Computed values

crystal	space group	functional	DOS near EF (about ±0.2 eV) [states/eV per atom]
LiYAgP2	Pmmm	DFT-PBEsol	0.390